Computed values

When low-density amorphous InGaZnO₄ (5.24 g/cm³) containing one interstitial H₂ molecule (E_F = E_CBM, with respect to H₂(g)) is calculated with HSE06 (relaxed in HSE06) (remark: a learned potential made the glass; not checked against measurements), the standard deviation σ of the defect formation energy over sites neighbouring voids for intact H₂ in the 0 charge state is 0.03 eV.